First-principles data

When ordered CuAlTe0.5Se1.5 (C2) is calculated with DFT (r2SCAN), the stiffness matrix element C11 is 109 GPa, the stiffness matrix element C12 is 54.4 GPa, the stiffness matrix element C13 is 40.5 GPa, the stiffness matrix element C22 is 93.0 GPa, the stiffness matrix element C23 is 53.4 GPa and the stiffness matrix element C33 is 104 GPa.

When Y2Mo3O12 (P-421m) is calculated with DFT (r2SCAN), the stiffness matrix element C11 is 115 GPa, the stiffness matrix element C12 is 46.2 GPa, the stiffness matrix element C13 is 39.8 GPa, the stiffness matrix element C33 is 113 GPa, the stiffness matrix element C44 is 29.8 GPa and the stiffness matrix element C66 is 35.0 GPa.